Calculated properties

With r2SCAN, with independent particles, we obtain for Mg1 Te4 Ti2 [No. 12] a film's extinction coefficient k at 248 nm of 1.74 and a film's refractive index n at 248 nm of 2.08.
With r2SCAN+U with the gap of HSE06, with independent particles, we obtain for Na2 Ni3 O5 [No. 2] a film's extinction coefficient k at 248 nm of 1.26 and a film's refractive index n at 248 nm of 2.25.
With r2SCAN, with independent particles, we obtain for C3 N1 Ta6 [No. 146] a film's extinction coefficient k at 248 nm of 2.16 and a film's refractive index n at 248 nm of 2.36.
Calculations on B2 Ni5 O10 Zr1 [No. 26] with r2SCAN+U with the gap of HSE06, with independent particles yield a film's extinction coefficient k at 248 nm of 0.24 and a film's refractive index n at 248 nm of 2.34.
With r2SCAN, with independent particles, we obtain for Fe2 Ge2 Y1 [No. 139] a film's extinction coefficient k at 248 nm of 2.08 and a film's refractive index n at 248 nm of 2.30.
Calculations on Bi4 H2 O1 Sr8 [No. 139] with r2SCAN with the gap of HSE06, with independent particles yield a film's extinction coefficient k at 248 nm of 1.92 and a film's refractive index n at 248 nm of 1.81.
Calculations on Mg4 Pd15 Zr1 [No. 123] with r2SCAN, with independent particles yield a film's extinction coefficient k at 248 nm of 2.22 and a film's refractive index n at 248 nm of 1.30.
Calculations on rhombohedral BiFeO3 [No. 161] with r2SCAN with the gap of HSE06, with independent particles yield a film's extinction coefficient k at 248 nm of 0.90 and a film's refractive index n at 248 nm of 3.07.
With r2SCAN, with independent particles, we obtain for Ti6TaRh5 [Immm] a film's extinction coefficient k at 248 nm of 3.25 and a film's refractive index n at 248 nm of 1.80.
With r2SCAN with the gap of HSE06, with independent particles, we obtain for Ag1 As1 Hg1 O4 [No. 63] a film's extinction coefficient k at 248 nm of 0.45 and a film's refractive index n at 248 nm of 2.18.
With r2SCAN+U with the gap of HSE06, with independent particles, we obtain for Fe13 O30 Ti7 [No. 1] a film's extinction coefficient k at 248 nm of 1.01 and a film's refractive index n at 248 nm of 2.50.
With r2SCAN, with independent particles, we obtain for Fe2CrAl [Fm-3m] a film's extinction coefficient k at 248 nm of 2.29 and a film's refractive index n at 248 nm of 1.61.
With r2SCAN+U with the gap of HSE06, with independent particles, we obtain for Ba1 O8 V3 [No. 11] a film's extinction coefficient k at 248 nm of 0.38 and a film's refractive index n at 248 nm of 2.84.
With r2SCAN+rVV10, with independent particles, we obtain for ordered Hf0.5Ti0.5C [No. 166] a film's extinction coefficient k at 248 nm of 2.08 and a film's refractive index n at 248 nm of 2.40.
With r2SCAN, with independent particles, we obtain for MnP-type PdGe a film's extinction coefficient k at 248 nm of 2.38 and a film's refractive index n at 248 nm of 1.97.